Q: What does PBEsol give for the neutral point defect V_Pd (14-fold site) in Pd3AuSn2 (P-3m1, #164) (36-atom host supercell)?
A: The density of electronic states g(E) within roughly 0.4 eV on either side of the Fermi level is 0.372 states/eV per atom.

Q: What does MS2 give for HfTi2N3 (R32, #155)?
A: The density of electronic states g(E) within roughly 0.4 eV on either side of the Fermi level is 0.529 states/eV per atom, the spin polarization near the Fermi level is 25.64 % and the maximum site-projected spin moment is 0.504 Bohr magnetons.